Calculated properties

compound; symmetry; case; functional; remark; result
AgMgCa4; P4/mmm, no. 123; Au_{Ag}, 1 of 4 replaced; DFT-r2SCAN; -; energy of substitution -1.15 eV
Ti3VPd8; C2/m; -; DFT-r2SCAN; -; cell volume per atom 15.0 Å³/atom
Sr5Se4Te; I4/m, no. 87; As_{Se}, 1 of 16 replaced; DFT-HSE06; doubtful; maximum local spin moment 0.614 Bohr magnetons
CoRhScSi2(1 0 0) surface; I-4m2, no. 119; t_film = 3.8 Å; DFT-PBEsol; -; work function φ 4.61 eV
GaInCu2O4; Imm2, no. 44; Sn_{In}, 1 of 4 replaced; DFT-r2SCAN; -; "a-axis lattice constant 3.141 Å; b-axis lattice constant 23.07 Å; lattice parameter c 5.466 Å; mean dopant–neighbour distance over the 6 closest atoms 2.117 Å; ΔV/V (per-atom volumes) 0.961 %"
Zn2Fe; Cmcm, no. 63; -; SevenNet-l3i5 (machine-learned potential); -; cell volume per atom 13.7 Å³/atom
Ta2CrC3; P-3m1; -; DFT-r2SCAN; -; "a-axis lattice constant 3.132 Å; lattice parameter c 14.85 Å"
BaMn2Ge2; I4/mmm; (100) surface, 4.0 Å film; DFT-PBEsol; -; net magnetization 1.28 μB/atom
Au2Sc2Mg; P4/mbm, no. 127; -; BLYP; -; DOS near EF (about ±0.2 eV) 0.847 states/eV per atom
CdSn5O6; Pm; -; PBEsol+D3(BJ); -; DOS near EF (about ±0.4 eV) 0.107 states/eV per atom
PbSnSSe; R3m; (11-20) surface, 10.5 Å film; DFT-PBEsol; doubtful: the cells may differ in a second way, such as a distortion that only some of them made, so their differences needn't come from the stated change; E_vac − E_VBM 4.33 eV
Al10As3P5Sb2; Pm; -; PET-OMat-S (machine-learned potential); -; bulk modulus K 79 GPa
VTaSi2As2; P4mm, no. 99; -; DFT (LDA); -; DOS near EF (about ±0.4 eV) 0.305 states/eV per atom
CuMg3O4; Pm-3m, no. 221; -; r2SCAN-L; -; formation energy per atom -2.35 eV per atom
Zr2Hf2S3Se5; P1, no. 1; V_{S}[0] (site 2 of 3), 48 atoms per supercell; MS0; doubtful: the moment doesn't fit the electron count, so bands are partly filled on this k-mesh; "net magnetic moment of the simulation cell (spin only) 1.025 Bohr magnetons; maximum local spin moment 0.264 Bohr magnetons"
B19 IrW(0 0 1) surface; -; t_film = 4.8 Å; DFT-r2SCAN; -; work function φ 5.15 eV
Al4NiLa2Ge2; I4/mmm, no. 139; -; HISS+SOC; -; DOS near EF (about ±0.2 eV) 0.353 states/eV per atom
magnesium metasilicate post-perovskite(1 1 0) surface; Cmcm, no. 63; t_film = 5.2 Å; DFT-HSE06; -; electron affinity χ 2.47 eV
Rh6Zr5Sc(0 1 0) surface; Cmmm, no. 65; t_film = 13.8 Å; DFT-PBEsol; -; DOS near EF (about ±0.2 eV) 0.643 states/eV per atom
Pb2SeTe; C2/m, no. 12; V_{Se}[0] (site 2 of 2), 36-atom supercell, elemental reference states; DFT-PBEsol; -; defect formation enthalpy ΔHf 2.30 eV
Ni2Pd(10-10) surface; P-3m1, no. 164; t_film = 4.5 Å; DFT-r2SCAN; -; "DOS near EF (about ±0.2 eV) 0.781 states/eV per atom; spin polarization ratio near the Fermi energy -53.97 %; maximum local spin moment 1.058 Bohr magnetons"
ZrAuCu; P-6m2; Pd substituting for Au, 11.1% Pd; r2SCAN+rVV10; -; DOS near EF (about ±0.4 eV) 0.618 states/eV per atom
Al4Cu2AsPSe4; C222, no. 21; -; rSCAN; doubtful: it includes the strain energy of another functional's geometry; formation energy per atom -0.73 eV per atom
Sr4Zn2Sb3P; Cm; -; DFT-PBEsol; -; ΔE_mix vs. Ibam Sr2ZnSb2 and Ibam Sr2ZnP2 19.75 meV/atom